{"compound": "wurtzite AlN", "space_group": "P63mc", "system": "Cr on Al's site, charge -1, spin 2, about C3v symmetry, nucleus: N with 3 Al at 1.83 to 1.85 Å and 1 Cr at 2.07 Å, 2.07 Å from the atom with the most spin, mean of 3 alike", "method": "DFT-HSE06", "¹⁴N principal hyperfine coupling constant (smallest in magnitude) [MHz]": -0.08, "¹⁴N principal hyperfine coupling constant (middle by magnitude) [MHz]": -0.16, "largest-magnitude principal value of the ¹⁴N hyperfine tensor [MHz]": -1.22, "core polarisation term of the ¹⁴N isotropic HFCC [MHz]": -0.17}